Formula, Symmetry, System, Method, Remark, Result
tetragonal K2ZrWO6, "P4/mmm, no. 123", at 6 GPa, GGA-PBE, -, density of states within about 0.2 eV of the Fermi energy 0.097 states/eV per atom
VSi, Amm2, +1% uniaxial strain along [001], GGA-PBE, -, density of states within about 0.2 eV of the Fermi energy 0.576 states/eV per atom; average v_F 4.317 10⁵ m/s
ZrHfSiGe, Pmmm, -, GGA-PBEsol, -, density of states within about 0.2 eV of the Fermi energy 0.426 states/eV per atom; average v_F 4.093 10⁵ m/s
InAlO3, Pm-3m, at 9 GPa, GGA-PBE, -, density of states within about 0.2 eV of the Fermi energy 0.227 states/eV per atom
RuNiAl3, I4mm, -, GGA-PBE, -, density of states within about 0.2 eV of the Fermi energy 0.318 states/eV per atom; Drude plasma energy ħω_p averaged over directions 4.039 eV; intraband plasma frequency ω_p (E ∥ ab) 4.611 eV; c-axis unscreened plasma energy 2.535 eV; (ρλ)_avg over directions 16.37 10⁻¹⁶ Ω m²; basal-plane resistivity scaling figure of merit (ρ_0λ) 12.69 10⁻¹⁶ Ω m²
trigonal InBN2, "P-3m1, no. 164", -, optB86b-vdW, -, density of states within about 0.2 eV of the Fermi energy 0.179 states/eV per atom
orthorhombic EuZnGe, "Immm, no. 71", -, r2SCAN+D3(BJ), -, density of states within about 0.2 eV of the Fermi energy 1.303 states/eV per atom; spin polarization near E_F 95.89 %; largest local spin magnetic moment μ_spin 6.469 μ_B
orthorhombic CsLaAl2Ge2, "Pmm2, no. 25", (001) in-plane biaxial strain of +2.4%, GGA-PBE, -, density of states within about 0.2 eV of the Fermi energy 0.584 states/eV per atom; average in-plane stress (σ_xx + σ_yy)/2 (tensile > 0) 1.834 GPa
LiCaGa, P-6m2, -, AM05, -, density of states within about 0.2 eV of the Fermi energy 0.833 states/eV per atom
B2 AlCo, Pm-3m, -, r²SCAN, -, density of states within about 0.2 eV of the Fermi energy 0.360 states/eV per atom; average v_F 3.275 10⁵ m/s
rhombohedral PtCo3SnS2, "R-3m, no. 166", "ε_[0001] = +0.8%, uniaxial", GGA-PBEsol, doubtful, density of states within about 0.2 eV of the Fermi energy 0.820 states/eV per atom; spin polarization near E_F -7.02 %
monoclinic RuFe, "Cm, no. 8", "+1% (001) biaxial strain, out-of-plane dimension fixed", GGA-PBEsol, doubtful, density of states within about 0.2 eV of the Fermi energy 1.470 states/eV per atom; total energy per atom referenced to zero strain 5.508 meV per atom; average in-plane stress (σ_xx + σ_yy)/2 (tensile > 0) 7.269 GPa